Relaxed structures from a DFT study of these cases:
- an O vacancy with added S near the interface of amorphous HfO2 on amorphous In2O3
- an O vacancy near the interface of amorphous HfO2 on amorphous In2O3

They can include metastable forms and reference structures, such as a clean host or a free molecule. Learned potentials proposed many of the starting structures, and made any amorphous part.

A periodic cell (Hf40In52O157S, charge +2), relaxed in r2SCAN:
250
Lattice="11 0 0 0 11 0 0 0 26.2338" pbc="T T T"
O 5.844 9.465 0.158
Hf 5.394 5.565 0.252
O 9.524 7.204 0.29
Hf 7.658 8.11 0.291
O 10.925 4.562 0.417
O 1.026 0.825 0.53
O 3.709 6.552 0.508
In 9.81 0.22 0.667
O 7.718 0.805 0.721
In 1.691 5.713 0.806
O 2.677 3.693 0.964
O 2.748 9.719 1.114
In 5.71 0.354 1.352
In 0.73 2.878 1.352
In 4.263 8.339 1.477
O 3.763 1.295 1.551
O 6.314 7.279 1.635
O 8.63 9.334 1.691
O 9.864 1.989 1.876
In 10.668 8.369 1.925
In 7.907 2.918 2.028
O 5.478 4.671 2.031
O 1.482 7.381 2.161
In 2.108 0.184 2.46
O 6.082 2.049 2.582
In 4.162 3.098 2.669
O 0.998 4.849 2.858
O 8.209 4.83 2.881
O 0.144 10.247 3.035
O 1.341 1.997 3.241
O 5.562 10.174 3.157
In 6.422 5.951 3.416
O 4.199 7.52 3.448
In 7.424 9.218 3.359
In 10.089 5.354 3.579
O 10.024 7.479 3.768
In 10.245 1.465 3.905
In 2.309 6.503 3.856
O 8.208 2.085 4.079
O 3.47 4.524 4.16
In 6.301 1 4.54
O 7.141 7.57 4.467
O 2.623 10.584 4.488
O 4.326 2.007 4.615
In 1.55 3.635 4.627
O 10.413 3.464 4.707
In 4.171 9.066 4.891
O 7.848 10.506 4.913
In 0.731 9.614 5.021
O 2.187 8.097 5.344
O 6.383 5.006 5.378
In 8.263 3.593 5.565
O 9.195 5.491 5.649
O 1.268 5.603 5.569
In 8.928 7.522 5.644
O 10.665 0.494 5.674
In 4.758 3.724 5.8
In 3.167 0.884 6.122
O 5.048 10.681 6.143
O 6.653 2.388 6.226
O 1.795 2.562 6.401
O 10.315 8.919 6.461
O 4.583 7.907 6.658
In 8.946 10.57 6.654
In 10.746 4.959 6.985
In 2.612 6.75 7.027
In 6 6.332 7.129
O 4.159 5.196 7.235
O 7.546 7.893 7.163
O 4.176 2.335 7.448
O 9.621 3.123 7.407
In 0.309 1.593 7.52
O 1.85 10.901 7.605
In 5.968 1.368 7.884
In 5.693 9.329 7.88
O 1.548 5.032 8.128
O 7.368 10.76 8.068
O 10.056 6.47 8.271
O 10.088 0.123 8.383
In 2.95 3.62 8.533
O 7.273 5.137 8.565
O 1.67 7.719 8.597
In 0.354 9.302 8.564
O 4.687 10.95 9.015
In 8.246 7.174 9.063
O 5.94 7.64 9.107
O 1.493 2.168 9.348
In 8.697 3.494 9.331
In 2.644 0.344 9.6
O 6.624 2.368 9.607
In 0.665 6.085 9.686
O 9.546 8.867 9.676
O 10.431 4.381 9.999
In 8.602 10.807 9.985
O 4.043 4.159 10.174
In 6.033 4.473 10.153
O 1.316 9.999 10.457
O 9.336 1.798 10.626
In 5.574 0.82 10.878
O 6.676 10.014 10.852
In 0.363 2.887 11.072
O 7.917 7.299 11.166
O 3.579 7.429 11.248
In 5.684 7.999 11.158
O 3.591 1.102 11.347
O 7.832 4.255 11.281
O 0.453 7.159 11.435
O 1.668 4.722 11.524
O 5.732 5.883 11.713
In 9.682 8.27 11.783
In 2.001 8.595 11.838
In 3.654 5.399 11.925
O 9.034 10.279 12.068
In 8.298 2.586 12.413
O 6.73 1.208 12.521
O 0.972 1.592 12.73
In 7.665 5.853 12.715
O 10.244 3.658 12.875
In 0.197 5.5 12.891
In 3.052 2.219 13.037
O 4.468 3.674 13.107
In 10.545 0.025 13.236
O 5.853 8.675 13.187
In 7.198 10.267 13.21
O 0.211 9.056 13.301
O 9.493 6.798 13.388
O 3.121 9.035 13.561
O 9.286 1.56 14.009
O 3.998 6.051 14.111
O 7.244 3.563 14.154
O 1.619 3.896 14.222
O 6.697 6.095 14.545
O 3.645 0.99 14.607
Hf 0.144 2.638 14.619
O 0.786 6.456 14.659
Hf 4.547 8.047 14.673
O 8.716 9.239 14.736
Hf 5.402 4.354 14.767
In 2.252 10.388 14.822
O 0.512 0.508 15.121
Hf 10.443 8.02 15.074
O 6.913 0.374 15.153
Hf 2.407 5.506 15.448
Hf 7.945 2.252 15.575
O 9.732 3.666 15.645
O 1.181 8.811 15.787
O 3.611 3.894 15.938
O 6.113 8.43 15.905
Hf 4.924 0.637 16.183
O 5.912 2.633 16.227
O 3.306 7.193 16.203
O 3.818 9.763 16.16
O 9.266 6.576 16.259
Hf 7.168 6.869 16.403
Hf 8.107 10.137 16.474
O 9.159 0.9 16.581
O 0.934 2.365 16.647
O 5.724 5.393 16.672
O 10.111 9.552 16.947
Hf 0.078 0.639 17.338
Hf 9.424 4.77 17.264
O 1.659 5.086 17.288
O 8.059 3.273 17.439
Hf 2.311 8.476 17.376
O 6.241 10.761 17.491
Hf 2.579 3.221 17.622
O 3.726 1.19 17.664
O 7.866 8.417 17.763
Hf 6.258 4.018 17.959
O 1.619 10.367 18.056
O 7.655 5.655 18.228
O 0.597 7.542 18.172
O 4.423 3.484 18.548
O 10.602 4.447 18.797
Hf 9.899 8.646 18.797
O 8.513 10.448 18.788
O 10.248 1.497 19.036
O 1.685 1.805 19.083
Hf 6.638 9.7 19.09
S 3.423 6.822 19.24
Hf 2.955 0.276 19.384
Hf 1.068 5.887 19.385
O 3.317 8.531 19.412
O 2.23 4.13 19.601
O 6.031 7.919 19.67
O 9.183 7.107 19.881
Hf 0.303 2.954 20.142
O 6.201 4.432 20.086
O 4.909 10.44 20.104
Hf 7.223 6.35 20.231
O 10.485 9.832 20.301
Hf 9.028 0.594 20.406
Hf 4.204 3.645 20.534
O 7.248 1.76 20.582
O 3.812 1.682 20.775
O 0.622 7.39 20.782
O 7.263 10.245 21.014
O 0.303 4.899 21.199
O 2.001 10.692 21.19
O 9.647 2.459 21.321
O 8.504 5.098 21.315
Hf 4.668 8.27 21.33
Hf 5.713 0.74 21.59
O 5.587 6.548 21.672
Hf 7.525 3.45 21.827
Hf 0.919 9.069 21.803
Hf 9.938 6.516 21.882
O 1.169 2.458 21.967
O 3.28 4.677 21.956
O 7.907 7.563 21.975
O 5.472 2.826 22.192
O 2.917 8.011 22.229
O 9.366 0.091 22.359
O 10.062 8.529 22.731
O 4.252 10.896 22.702
Hf 2.516 1.059 22.819
Hf 8.101 9.537 22.788
Hf 1.379 4.426 23.019
O 5.824 8.768 23.077
O 6.599 4.768 23.234
Hf 10.264 1.735 23.297
O 0.588 6.375 23.31
O 6.787 0.201 23.472
O 8.264 2.674 23.488
Hf 6.75 6.742 23.522
Hf 4.535 4.415 23.596
O 0.858 0.522 23.783
O 3.057 2.799 23.793
O 9.115 6.228 23.898
O 1.218 8.941 23.889
O 10.815 3.591 24.005
O 4.774 6.386 24.226
Hf 2.695 7.256 24.191
O 2.616 5.199 24.423
Hf 5.004 10.265 24.528
O 8.151 8.733 24.648
Hf 10.499 7.784 24.739
O 3.173 0.407 24.847
O 9.381 0.998 24.989
O 3.549 8.906 25.003
Hf 7.463 1.703 25.106
In 9.389 4.661 25.286
O 5.499 1.102 25.52
O 5.001 3.859 25.497
O 6.994 6.408 25.564
Hf 1.758 10.126 25.56
O 1.238 7.251 25.666
In 3.57 2.263 25.851
O 7.908 3.456 26.138
O 10.807 9.489 26.148

A periodic cell (Hf40In52O157S, charge +3, net moment 1 μB), relaxed in r2SCAN:
250
Lattice="11 0 0 0 11 0 0 0 26.2338" pbc="T T T"
Hf 5.409 5.55 0.243
O 5.845 9.464 0.166
O 9.529 7.2 0.284
Hf 7.671 8.112 0.28
O 10.921 4.562 0.431
O 1.03 0.815 0.54
O 3.728 6.532 0.526
In 9.811 0.223 0.661
O 7.717 0.827 0.732
In 1.702 5.702 0.771
O 2.682 3.684 0.965
O 2.746 9.699 1.121
In 5.711 0.352 1.353
In 0.736 2.871 1.357
In 4.28 8.334 1.456
O 3.765 1.286 1.552
O 6.348 7.277 1.643
O 8.639 9.346 1.678
O 9.879 1.982 1.888
In 10.676 8.361 1.906
In 7.914 2.887 2.035
O 5.506 4.654 2.022
O 1.469 7.34 2.158
In 2.114 0.165 2.464
O 6.085 2.036 2.606
In 4.176 3.086 2.662
O 1.007 4.813 2.868
O 0.156 10.216 3.048
O 8.188 4.734 3.078
O 5.56 10.166 3.164
O 1.342 1.972 3.255
In 7.423 9.205 3.332
In 6.374 5.962 3.422
O 4.226 7.493 3.433
In 10.119 5.344 3.595
O 9.985 7.456 3.732
In 2.337 6.471 3.83
In 10.263 1.439 3.92
O 8.228 2.01 4.08
O 3.49 4.518 4.151
In 6.306 0.971 4.547
O 7.095 7.581 4.475
O 2.631 10.559 4.499
O 4.315 1.995 4.618
In 1.577 3.605 4.62
O 10.423 3.453 4.749
In 4.194 9.051 4.873
O 7.841 10.444 4.931
In 0.74 9.573 5.023
O 2.206 8.063 5.317
In 8.234 3.636 5.445
O 6.372 5.022 5.386
O 1.288 5.574 5.571
In 8.892 7.52 5.592
O 10.678 0.448 5.688
O 9.235 5.502 5.72
In 4.769 3.707 5.797
In 3.167 0.869 6.119
O 5.057 10.677 6.147
O 6.66 2.407 6.202
O 1.792 2.557 6.418
O 10.323 8.851 6.475
O 4.591 7.901 6.656
In 8.958 10.521 6.653
In 10.794 4.854 6.965
In 2.62 6.724 6.992
In 5.997 6.322 7.135
O 4.155 5.178 7.235
O 7.588 7.832 7.193
O 4.184 2.313 7.444
O 9.643 3.086 7.44
In 0.298 1.57 7.523
O 1.853 10.898 7.626
In 5.987 1.356 7.854
In 5.68 9.328 7.886
O 1.549 5.001 8.146
O 7.375 10.742 8.059
O 10.088 0.089 8.393
In 2.963 3.592 8.519
O 10.037 6.2 8.504
O 1.617 7.676 8.54
O 7.241 5.139 8.587
In 0.377 9.316 8.585
O 4.69 10.948 9.007
In 8.191 7.155 9.121
O 5.923 7.645 9.116
In 8.644 3.485 9.299
O 1.466 2.179 9.361
In 2.65 0.352 9.607
O 6.622 2.362 9.585
O 9.554 8.805 9.654
In 0.865 6.07 9.78
O 10.341 4.512 9.998
In 8.609 10.781 9.971
O 4.011 4.159 10.184
In 6.001 4.461 10.171
O 1.336 9.986 10.456
O 9.361 1.838 10.599
O 6.692 10.002 10.833
In 5.59 0.802 10.857
In 0.333 2.9 11.054
O 7.89 7.316 11.202
O 3.529 7.411 11.227
In 5.653 7.997 11.169
O 3.61 1.093 11.335
O 7.807 4.255 11.273
O 1.631 4.741 11.476
O 0.463 7.173 11.468
O 5.713 5.888 11.717
In 9.681 8.263 11.791
In 1.995 8.614 11.888
In 3.645 5.398 11.953
O 9.058 10.29 12.035
In 8.289 2.594 12.4
O 6.743 1.198 12.499
O 0.979 1.616 12.725
In 7.651 5.847 12.73
O 10.236 3.674 12.809
In 0.185 5.517 12.929
In 3.064 2.195 13.019
O 4.445 3.682 13.108
In 10.541 0.034 13.249
O 5.839 8.695 13.176
In 7.214 10.264 13.205
O 0.213 9.072 13.31
O 9.48 6.802 13.396
O 3.135 9.06 13.574
O 9.295 1.588 13.994
O 7.235 3.581 14.139
O 3.984 6.068 14.107
O 1.578 3.964 14.199
O 3.649 1.004 14.608
Hf 0.149 2.654 14.613
O 6.67 6.113 14.551
O 0.779 6.497 14.679
Hf 4.557 8.07 14.69
O 8.726 9.293 14.701
Hf 5.389 4.367 14.775
In 2.261 10.406 14.846
O 6.915 0.398 15.144
O 0.517 0.529 15.118
Hf 10.444 8.059 15.096
Hf 2.4 5.534 15.456
Hf 7.946 2.268 15.565
O 9.731 3.695 15.613
O 1.192 8.833 15.794
O 3.592 3.907 15.923
O 6.147 8.465 15.887
Hf 4.93 0.655 16.186
O 5.911 2.655 16.219
O 3.314 7.213 16.207
O 3.84 9.775 16.162
O 9.252 6.596 16.255
Hf 7.164 6.88 16.412
Hf 8.1 10.152 16.466
O 9.164 0.913 16.567
O 0.927 2.393 16.629
O 5.716 5.403 16.678
O 10.098 9.538 16.921
Hf 0.083 0.67 17.343
Hf 9.427 4.785 17.252
O 1.661 5.105 17.295
O 8.065 3.288 17.421
Hf 2.308 8.483 17.391
O 6.25 10.787 17.489
Hf 2.578 3.235 17.623
O 3.723 1.21 17.659
O 7.857 8.429 17.764
Hf 6.263 4.029 17.962
O 1.617 10.38 18.047
O 7.658 5.664 18.225
O 0.592 7.553 18.168
O 4.42 3.509 18.541
O 10.599 4.46 18.79
Hf 9.891 8.657 18.792
O 8.52 10.459 18.778
O 10.232 1.518 19.03
O 1.665 1.811 19.058
Hf 6.639 9.715 19.088
S 3.421 6.837 19.235
Hf 2.952 0.29 19.381
Hf 1.066 5.896 19.385
O 3.309 8.546 19.419
O 2.224 4.133 19.603
O 6.028 7.934 19.665
O 9.181 7.121 19.878
Hf 0.295 2.966 20.141
O 6.2 4.443 20.083
O 4.907 10.455 20.095
Hf 7.221 6.364 20.23
O 10.485 9.844 20.294
Hf 9.024 0.604 20.403
Hf 4.2 3.661 20.529
O 7.245 1.771 20.579
O 3.805 1.697 20.763
O 0.622 7.397 20.779
O 7.262 10.256 21.008
O 0.299 4.907 21.197
O 1.998 10.706 21.182
O 9.642 2.469 21.323
O 8.501 5.108 21.311
Hf 4.67 8.287 21.328
Hf 5.709 0.754 21.585
O 5.584 6.562 21.667
Hf 7.525 3.46 21.826
Hf 0.917 9.08 21.794
Hf 9.937 6.524 21.878
O 1.165 2.465 21.963
O 3.277 4.688 21.958
O 7.905 7.572 21.973
O 5.467 2.834 22.186
O 2.919 8.021 22.221
O 9.364 0.101 22.356
O 10.063 8.537 22.726
O 4.249 10.903 22.698
Hf 2.509 1.063 22.817
Hf 8.1 9.547 22.786
Hf 1.377 4.431 23.018
O 5.825 8.777 23.078
O 6.593 4.775 23.229
Hf 10.26 1.742 23.297
O 0.592 6.383 23.308
O 6.785 0.214 23.469
O 8.262 2.694 23.497
Hf 6.745 6.748 23.514
Hf 4.532 4.414 23.593
O 0.853 0.531 23.784
O 3.054 2.801 23.792
O 9.119 6.234 23.894
O 1.222 8.95 23.88
O 10.819 3.596 24.01
O 4.769 6.386 24.221
Hf 2.697 7.261 24.174
O 2.609 5.202 24.433
Hf 5.004 10.27 24.521
O 8.16 8.745 24.645
Hf 10.504 7.788 24.728
O 3.171 0.403 24.847
O 9.371 1.006 24.991
O 3.555 8.901 25.004
Hf 7.459 1.718 25.108
In 9.395 4.664 25.282
O 5.5 1.1 25.523
O 5.006 3.849 25.491
O 6.992 6.418 25.555
Hf 1.762 10.116 25.562
O 1.248 7.268 25.662
In 3.568 2.256 25.847
O 10.808 9.489 26.145
O 7.91 3.473 26.159

A periodic cell (Hf40In52O157S, charge +3, net moment 1 μB), relaxed in r2SCAN:
250
Lattice="11 0 0 0 11 0 0 0 26.2338" pbc="T T T"
Hf 7.577 8.17 -0.002
O 0.037 9.577 0.111
O 9.504 7.17 0.203
O 1.562 0.987 0.264
Hf 5.476 5.453 0.285
O 5.823 9.518 0.286
In 9.519 0.021 0.421
O 10.907 4.551 0.54
O 3.809 6.458 0.604
O 7.598 0.906 0.679
In 1.783 5.642 0.665
O 2.676 3.669 0.972
O 2.821 9.671 1.139
In 0.729 2.748 1.181
In 5.701 0.368 1.427
In 4.372 8.291 1.466
O 8.593 9.332 1.546
O 3.829 1.291 1.641
O 6.448 7.3 1.593
O 9.944 1.725 1.708
In 10.641 8.436 1.925
In 8.002 2.826 2.022
O 5.537 4.648 2.081
O 1.487 7.351 2.156
In 2.207 0.166 2.485
O 6.147 2.056 2.656
In 4.206 3.09 2.697
O 1.121 5.194 2.847
O 8.269 4.754 2.878
O 1.388 2.033 3.137
O 0.265 10.233 3.096
O 5.615 10.152 3.217
In 7.46 9.124 3.268
In 6.539 5.926 3.398
O 4.264 7.537 3.446
In 10.129 5.394 3.512
O 9.923 7.503 3.663
In 10.347 1.366 3.794
In 2.465 6.507 3.93
O 8.338 2.007 4.039
O 3.498 4.508 4.173
O 10.489 3.467 4.462
O 7.141 7.554 4.487
O 2.719 10.598 4.506
In 6.387 0.952 4.551
O 4.383 2.008 4.638
In 1.581 3.642 4.62
In 4.283 9.089 4.896
O 7.931 10.414 4.854
In 0.847 9.666 5.114
O 6.472 4.981 5.371
O 2.268 8.102 5.363
In 8.376 3.57 5.488
O 9.309 5.492 5.606
O 1.332 5.591 5.603
In 8.955 7.527 5.63
O 10.715 0.523 5.657
In 4.838 3.719 5.801
In 3.241 0.905 6.138
O 6.768 2.355 6.192
O 5.139 10.703 6.165
O 1.838 2.572 6.388
O 10.363 8.909 6.444
In 8.993 10.575 6.614
O 4.649 7.917 6.663
In 10.806 5.016 7.038
In 6.065 6.327 7.111
In 2.682 6.762 7.074
O 4.228 5.202 7.228
O 7.6 7.872 7.177
O 9.689 3.154 7.342
O 4.246 2.358 7.45
In 0.351 1.597 7.508
O 1.893 10.895 7.557
In 6.033 1.363 7.852
In 5.749 9.324 7.901
O 7.426 10.751 8.065
O 1.619 5.059 8.172
O 10.108 6.513 8.319
O 10.131 0.111 8.361
In 2.994 3.613 8.54
O 7.313 5.143 8.582
O 1.712 7.727 8.626
In 0.346 9.263 8.581
O 4.719 10.957 8.992
In 8.27 7.172 9.099
O 5.974 7.631 9.123
O 1.528 2.159 9.341
In 8.709 3.496 9.298
In 2.662 0.32 9.572
O 6.655 2.385 9.578
In 0.716 6.079 9.745
O 9.551 8.868 9.705
O 10.467 4.353 9.934
In 8.639 10.816 9.974
O 4.061 4.158 10.202
In 6.051 4.493 10.165
O 1.328 9.997 10.446
O 9.343 1.815 10.609
In 5.592 0.825 10.835
O 6.675 10.004 10.869
In 0.361 2.885 11.071
O 7.907 7.306 11.206
In 5.678 7.99 11.171
O 3.607 1.077 11.324
O 7.847 4.282 11.291
O 3.569 7.427 11.266
O 1.648 4.739 11.55
O 0.449 7.17 11.48
O 5.718 5.878 11.757
In 9.67 8.279 11.827
In 3.639 5.406 11.948
In 1.999 8.614 11.854
O 9.041 10.307 12.05
In 8.287 2.601 12.404
O 6.712 1.234 12.494
O 0.963 1.614 12.754
In 7.65 5.858 12.763
O 10.228 3.675 12.88
In 3.06 2.163 13.007
In 0.198 5.518 12.959
O 4.368 3.714 13.17
O 5.81 8.687 13.206
In 7.179 10.283 13.172
In 10.498 0.026 13.296
O 0.202 9.069 13.341
O 9.481 6.796 13.428
O 3.099 9.06 13.579
O 9.244 1.581 14.015
O 7.19 3.547 14.175
O 3.913 6.125 14.219
O 1.544 3.968 14.289
O 3.613 0.989 14.621
Hf 0.096 2.667 14.622
O 6.636 6.081 14.585
Hf 4.543 8.112 14.694
O 8.704 9.291 14.651
Hf 5.372 4.331 14.814
O 0.742 6.454 14.772
In 2.209 10.399 14.859
O 6.851 0.363 15.124
Hf 10.425 8.049 15.119
O 0.476 0.551 15.153
Hf 2.378 5.487 15.509
Hf 7.884 2.222 15.591
O 9.658 3.639 15.685
O 1.206 8.8 15.793
O 6.168 8.475 15.877
O 3.557 3.862 16.002
O 3.835 9.731 16.127
Hf 4.893 0.616 16.194
O 5.849 2.615 16.239
O 9.158 6.539 16.284
Hf 8.047 10.072 16.422
Hf 7.098 6.85 16.457
O 3.338 7.147 16.461
O 9.089 0.847 16.569
O 0.871 2.422 16.682
O 5.67 5.346 16.705
O 10.023 9.402 16.877
Hf 9.317 4.758 17.287
Hf 0 0.725 17.362
O 1.682 5.063 17.39
O 7.964 3.257 17.48
Hf 2.241 8.534 17.48
O 6.257 10.788 17.491
O 3.612 1.115 17.648
Hf 2.558 3.119 17.673
O 7.81 8.405 17.781
Hf 6.174 3.993 18.026
O 1.457 10.426 17.957
O 0.576 7.501 18.155
O 7.555 5.644 18.303
O 4.405 3.268 18.65
O 10.55 4.508 18.8
S 3.552 6.325 18.834
Hf 9.873 8.647 18.811
O 8.552 10.419 18.793
O 10.11 1.569 19.041
O 1.569 1.743 19.121
Hf 6.654 9.718 19.085
Hf 2.887 0.16 19.384
Hf 1.046 5.849 19.375
O 3.037 9.014 19.397
O 5.828 7.961 19.501
O 2.152 4.028 19.661
O 9 7.221 19.924
O 4.934 10.55 19.976
Hf 0.197 2.965 20.138
O 6.057 4.47 20.17
Hf 7.06 6.468 20.257
O 10.505 9.879 20.29
Hf 8.977 0.571 20.443
O 7.143 1.69 20.577
Hf 4.113 3.527 20.616
O 0.48 7.377 20.683
O 3.668 1.542 20.958
Hf 4.341 8.515 21.03
O 7.283 10.193 21.059
O 0.214 4.923 21.201
O 9.502 2.52 21.308
O 8.338 5.182 21.348
O 1.972 10.675 21.312
Hf 5.69 0.642 21.615
O 5.454 6.92 21.686
Hf 7.4 3.453 21.756
Hf 0.866 9.029 21.76
Hf 9.833 6.548 21.865
O 0.996 2.53 22.01
O 3.21 4.657 21.989
O 7.797 7.654 22.032
O 2.747 7.933 22.105
O 5.377 2.71 22.209
O 9.322 0.15 22.406
O 4.763 9.914 22.46
O 10.037 8.54 22.672
Hf 2.285 1.107 22.791
Hf 8.142 9.548 22.95
Hf 1.244 4.479 23.05
O 6.387 4.71 23.14
Hf 10.105 1.875 23.32
O 0.553 6.449 23.279
Hf 6.633 6.659 23.445
O 6.704 0.246 23.497
O 8.091 2.726 23.452
Hf 4.391 4.354 23.668
O 0.699 0.661 23.845
O 2.913 2.795 23.865
O 9.053 6.37 23.891
O 1.209 9.02 23.876
O 10.66 3.749 24.044
Hf 2.671 7.267 24.105
O 4.678 6.348 24.194
O 6.577 8.622 24.223
O 3.273 0.232 24.383
O 2.506 5.215 24.487
Hf 5.119 10.155 24.566
Hf 10.524 7.896 24.728
O 8.87 9.285 24.912
O 9.227 1.235 25.02
O 3.596 8.82 25.022
Hf 7.277 1.91 25.122
O 5.372 1.051 25.544
O 5.005 3.76 25.521
In 9.321 4.938 25.477
O 7.021 6.321 25.517
Hf 1.883 10.124 25.544
O 1.281 7.29 25.662
In 3.443 2.109 25.867
O 7.835 3.601 26.197

A periodic cell (Hf40In52O157S, charge +4), relaxed in r2SCAN:
250
Lattice="11 0 0 0 11 0 0 0 26.2338" pbc="T T T"
Hf 5.407 5.563 0.227
O 5.853 9.476 0.154
O 9.53 7.205 0.293
Hf 7.67 8.107 0.282
O 10.893 4.566 0.402
O 1.011 0.826 0.521
O 3.708 6.533 0.475
In 9.798 0.216 0.697
O 7.694 0.839 0.755
In 1.684 5.691 0.758
O 2.652 3.689 0.944
O 2.74 9.729 1.106
In 0.701 2.88 1.337
In 5.679 0.366 1.364
In 4.244 8.333 1.417
O 3.739 1.305 1.542
O 6.292 7.264 1.571
O 8.633 9.365 1.653
O 9.849 2 1.897
In 10.689 8.37 1.888
In 7.876 2.903 2.026
O 5.476 4.669 2.004
O 1.496 7.359 2.111
In 2.087 0.193 2.453
O 6.053 2.05 2.611
In 4.155 3.108 2.646
O 0.952 4.823 2.825
O 0.139 10.231 3.001
O 8.118 4.75 3.102
O 1.299 1.999 3.241
O 5.527 10.178 3.153
In 7.431 9.302 3.318
In 6.228 6.057 3.407
O 4.242 7.484 3.409
In 10.072 5.386 3.543
O 10.002 7.49 3.708
In 2.319 6.497 3.792
In 10.227 1.523 3.947
O 8.191 2.063 4.074
O 3.46 4.558 4.105
O 7.102 7.641 4.39
O 2.608 10.604 4.479
In 6.264 1.018 4.573
O 4.277 2.044 4.607
In 1.565 3.634 4.58
O 10.4 3.524 4.796
In 4.172 9.09 4.831
O 7.82 10.52 4.925
In 0.712 9.618 4.987
O 2.187 8.107 5.247
In 8.069 3.782 5.287
O 6.265 5.117 5.355
O 1.269 5.624 5.498
O 9.149 5.562 5.64
In 8.858 7.583 5.555
O 10.666 0.503 5.681
In 4.705 3.751 5.795
In 3.156 0.909 6.114
O 5.038 10.717 6.1
O 6.619 2.495 6.194
O 1.793 2.604 6.387
O 10.285 8.913 6.428
O 4.545 7.957 6.629
In 8.939 10.593 6.648
In 10.744 4.859 6.796
In 2.582 6.765 6.922
O 7.514 7.941 7.115
O 4.085 5.233 7.195
In 5.926 6.38 7.152
In 0.303 1.636 7.533
O 4.165 2.359 7.453
O 9.773 3.158 7.611
O 1.851 10.946 7.604
In 5.661 9.422 7.82
In 6.008 1.491 7.917
O 1.464 5.033 8.076
O 7.365 10.835 8.064
O 10.082 0.142 8.383
O 9.78 6.012 8.433
O 1.536 7.737 8.418
In 2.91 3.659 8.498
In 0.399 9.436 8.513
O 7.173 5.209 8.571
In 8.156 7.266 9.018
O 4.694 10.993 9.011
O 5.91 7.752 9.075
O 1.495 2.182 9.352
In 8.999 4.005 9.376
In 0.573 6.207 9.508
In 2.691 0.398 9.6
O 9.591 8.83 9.593
O 6.512 2.353 9.719
In 8.614 10.896 9.968
O 4.043 4.302 10.069
In 6.063 4.408 10.154
O 1.386 9.989 10.394
O 10.687 4.551 10.52
O 9.392 1.897 10.603
In 5.532 0.861 10.917
O 6.678 10.073 10.885
In 0.399 2.655 11.14
O 7.907 7.353 11.141
In 5.706 8.029 11.125
O 7.916 4.32 11.261
O 3.606 7.419 11.295
O 3.561 1.21 11.379
O 0.582 7.078 11.37
O 5.746 5.897 11.697
In 9.746 8.249 11.66
In 3.676 5.395 11.844
In 2.021 8.613 11.815
O 1.945 4.19 11.928
O 9.073 10.265 12.011
In 8.353 2.609 12.389
O 6.749 1.284 12.531
In 0.194 5.332 12.626
In 7.635 5.895 12.701
O 0.962 1.414 12.862
In 2.992 2.428 13.022
O 10.289 3.519 12.99
In 7.238 10.346 13.142
O 4.474 3.872 13.218
O 5.937 8.7 13.171
O 0.23 8.957 13.183
O 9.523 6.74 13.262
In 10.45 10.873 13.418
O 3.203 9.162 13.456
O 9.234 1.481 14.039
O 7.264 3.604 14.188
O 1.676 3.713 14.464
O 0.793 6.255 14.457
O 3.931 6.293 14.528
O 3.703 1.072 14.594
O 6.689 6.145 14.552
Hf 4.657 8.193 14.6
Hf 0.137 2.514 14.683
O 8.878 9.263 14.738
In 2.298 10.492 14.683
Hf 5.447 4.405 14.856
Hf 10.449 7.777 14.866
O 6.935 0.338 15.146
O 0.515 0.389 15.227
Hf 2.328 5.361 15.464
Hf 7.958 2.248 15.567
O 1.221 8.576 15.592
O 9.731 3.587 15.684
O 6.159 8.46 15.918
O 3.657 3.918 16.05
O 3.724 9.615 16.076
Hf 4.972 0.733 16.158
O 5.917 2.616 16.235
O 9.271 6.516 16.182
Hf 7.195 6.873 16.43
Hf 8.175 10.13 16.472
O 9.16 0.912 16.614
O 0.927 2.297 16.712
O 5.776 5.399 16.737
O 10.221 9.652 17.076
O 3.385 6.932 17.163
Hf 9.439 4.731 17.269
O 1.522 4.999 17.269
Hf 2.133 8.641 17.264
Hf 0.041 0.623 17.444
O 8.051 3.258 17.462
O 6.228 10.752 17.465
O 3.693 1.147 17.634
Hf 2.572 3.15 17.655
O 7.943 8.416 17.74
Hf 6.287 4.012 18.026
O 0.61 7.52 18.163
O 1.638 10.342 18.154
O 7.705 5.654 18.25
O 4.451 3.401 18.58
O 10.568 4.449 18.849
S 3.526 6.67 18.761
Hf 9.924 8.644 18.838
O 8.493 10.446 18.824
O 10.204 1.518 19.091
O 1.661 1.772 19.127
Hf 6.627 9.7 19.069
O 3.404 8.179 19.311
Hf 2.983 0.306 19.435
Hf 1.063 5.833 19.35
O 2.229 4.095 19.593
O 6.052 7.915 19.642
O 9.192 7.108 19.912
O 6.207 4.434 20.112
O 4.867 10.375 20.099
Hf 0.286 2.943 20.187
Hf 7.234 6.36 20.246
O 10.498 9.841 20.325
Hf 8.997 0.593 20.44
O 7.232 1.752 20.589
Hf 4.225 3.626 20.555
O 3.811 1.662 20.818
O 0.663 7.361 20.75
O 7.213 10.227 21.033
O 0.324 4.879 21.206
O 2.026 10.647 21.182
O 8.516 5.085 21.319
O 9.624 2.459 21.369
Hf 4.731 8.366 21.39
Hf 5.718 0.729 21.626
O 5.55 6.597 21.639
Hf 7.544 3.442 21.842
Hf 0.929 9.036 21.795
O 3.29 4.696 21.934
Hf 9.954 6.493 21.879
O 1.168 2.428 21.977
O 7.898 7.554 21.979
O 5.476 2.807 22.204
O 2.965 8.002 22.198
O 9.341 0.087 22.383
O 10.069 8.511 22.711
O 4.252 10.811 22.683
Hf 2.517 1.026 22.826
Hf 8.102 9.519 22.802
Hf 1.387 4.408 23.024
O 5.868 8.761 23.137
O 6.582 4.773 23.194
Hf 10.255 1.72 23.333
O 0.609 6.37 23.293
O 6.77 0.221 23.475
O 8.262 2.71 23.535
Hf 6.752 6.728 23.523
Hf 4.531 4.405 23.596
O 0.852 0.504 23.788
O 3.051 2.789 23.771
O 9.127 6.22 23.885
O 1.238 8.932 23.867
O 10.828 3.578 24.009
O 4.782 6.375 24.221
Hf 2.705 7.25 24.181
O 2.624 5.189 24.421
Hf 5.007 10.265 24.554
Hf 10.5 7.781 24.729
O 8.197 8.742 24.656
O 3.174 0.403 24.827
O 9.36 1 25.019
O 3.553 8.895 25.012
Hf 7.445 1.716 25.133
In 9.371 4.642 25.26
O 5.484 1.103 25.53
O 5.005 3.842 25.482
O 7.022 6.396 25.539
O 1.241 7.251 25.645
Hf 1.746 10.125 25.552
In 3.55 2.264 25.842
O 10.807 9.49 26.125
O 7.881 3.479 26.163
